Computed values

Within r²SCAN, the 197Au Mössbauer spectrum of AuP3 (Pmmn) is found to have a Mössbauer quadrupole splitting of gold of -0.91 mm/s, a principal component of the electric field gradient at the gold site of -7.68 ×10²¹ V/m² and a gold electric field gradient (EFG) asymmetry parameter of 0.87.
Within r²SCAN+rVV10, the 193Ir Mössbauer spectrum of monoclinic Ba₆IrP₂I₃ (C2/m) is found to have a Mössbauer quadrupole splitting of iridium of -0.13 mm/s, a principal component of the electric field gradient at the iridium site of -0.85 ×10²¹ V/m² and an iridium electric field gradient (EFG) asymmetry parameter of 0.06.
Within r²SCAN, the 193Ir Mössbauer spectrum of cubic TiCoIrGa (F-43m) is found to have a Mössbauer quadrupole splitting of iridium of -0.10 mm/s, a principal component of the electric field gradient at the iridium site of -0.64 ×10²¹ V/m² and an iridium electric field gradient (EFG) asymmetry parameter of 0.00.
Within r²SCAN+rVV10, the 193Ir Mössbauer spectrum of monoclinic La₄IrPS₂ (P2/m) is found to have a Mössbauer quadrupole splitting of iridium of 4.56 mm/s, a principal component of the electric field gradient at the iridium site of 29.3 ×10²¹ V/m² and an iridium electric field gradient (EFG) asymmetry parameter of 0.20.